First-principles data

MAX-phase Ta2GaC; PBEsol; N(E) within ~0.2 eV of EF 0.378 states/eV per atom